Formula, Space group, System, Method, Remark, Result
clean Ni(111), -, "ordered monolayer of the phosphonic acid C18H39O3P (R-PO(OH)2 → RPO3* + H2, R = octadecyl), 4.81 molecules per nm², 1 per cell", rev-vdW-DF2, not checked against measurements; uncertain by about 0.2 μB, change in the ferromagnetic slab's spin moment on coating 0.7 μB per molecule
Aurivillius-phase SrBi2Ta2O9, Cmc21, Ru on Bi's site, hybrid DFT (HSE06), less sure for a partly filled d or f shell; a charge may not be stable; an unsure finite-size correction; the carriers may be the host's own; the host's gap is unsure, transition level above valence band (+5/+4) 0.12 eV; transition level below conduction band (+5/+4) 3.64 eV
adsorbate-free Ge(100) with buckled Ge-Ge dimers in a p(2×2) arrangement, -, "C atom (bonded to 2 H, O and C; one of 4 alike) of intact adsorbed Si(OEt)4, coverage 0.78 per nm²", r2SCAN on r2SCAN+rVV10 geometries, -, "Bader charge of C (ground state) 0.48 e; Bader charge of C (with the core hole, counting its charge) -0.57 e; adsorbate's gain of Bader electrons with the core hole (which overstates the charge transfer) 0.13; range of the initial-state C 1s shifts over the like atoms (highest less lowest) 0.29 eV"
α-cristobalite SiO2(101) slab bearing 4.9 single silanols (≡Si-OH) per square nanometer of surface, -, "band of the bend of OH bonded to Si (mixed with the Si-O stretch of OH bonded to Si; motion of the slab's own bonds; the 3rd highest in wavenumber of 3 such; 2 modes per cell) at the reacting site before the step Hf-O-H* + TiCl4 → Hf-O-TiCl3* + HCl (earlier: HfCl4 binds at O-H and loses Cl as HCl, then H2O replaces the grafted group's Cl with OH, releasing HCl (three times)), 1.6 nm² cell", rev-vdW-DF2, such values missed their lab check in r2SCAN+rVV10, harmonic wavenumber (intensity-weighted mean) 871 cm-1
hydroxylated rutile-SnO2(110) carrying 4.7 terminal OH nm⁻² and 4.7 bridging OH nm⁻², -, "reaction O-H* + SnMe4 → O-SnMe3* + CH4 (first ligand exchange), 1.29 nm² cell", rev-vdW-DF2//r2SCAN+rVV10, r2SCAN+rVV10 missed its lab check on barriers; sensitive to the slab's thickness, "activation barrier (from the adsorbed state) 1.19 eV; transition-state energy (relative to the separated reactants) 0.82 eV; reverse barrier (from the adsorbed products) 1.90 eV; overall barrier (largest rise from any state to a later one, desorption included) 1.19 eV"
"tetragonal P4mm BaTiO3 (001) grown on a SrO-terminated SrRuO3(001) bottom electrode and capped with an Ir(001) top electrode, in short circuit", -, "17 cation planes thick, ending in TiO2, cubic perovskite SrRuO3 and fcc Ir strained to fit the film, abrupt single-domain model, polarized away from the top interface, planes counted from the interface that the polarization points away from", r2SCAN+rVV10, not checked against measurements, mean cation Bader charge in cation plane 13 2.29 e; mean cation Bader charge in cation plane 14 1.56 e; mean cation Bader charge in cation plane 15 2.29 e; mean cation Bader charge in cation plane 16 1.56 e; mean cation Bader charge in cation plane 17 2.28 e
the reaction N2O* → N2* + O* on Rh(111) precovered with 1.9 (Cp) per nm², -, 1.57 nm² cell, rev-vdW-DF2, -, N-O distance in the transition state (breaking bond) 1.55 Å; magnitude of the transition state's imaginary frequency (rigid slab) 469 cm-1; net Bader charge on the adsorbate in the transition state -0.84 e; zero-point correction to the forward barrier -0.04 eV
O on C's site with added H near the interface of nitrided SiO2 on the polar faces of 4H-SiC, -, "6.8 Å into the 4H-SiC from interface 1, the Si face, (0001), of 4H-SiC against nitrided SiO2", HISS, one site in one model; not checked against measurements, binding energy (positive if bound) relative to a free H atom (charge +2 before and after) -0.80 eV